FeIrGa(10-10) surface (P-62m) (4.1 Å thick film) was studied in HSE06, where its magnetization M equals 1.3 μB per atom. Cu4Zn8Sn (C2/m) was studied in SCAN+rVV10, where its near-Fermi-level density of states (DOS, window half-width ≈ 0.4 eV) equals 0.279 states/eV per atom. Within r2SCAN+D3(BJ), a sheet of Hf2STe3 (C2/m) (3 layers) is found to have a cleavage energy Ecl of 0.3 J/m^2. A neutral V vacancy in MgVO2 (C2/m) (32-atom cell, from the pure elements) was studied in optPBE-vdW (remark: doubtful: it includes the strain energy of another functional's geometry), where its formation energy E_f equals -1.2 eV.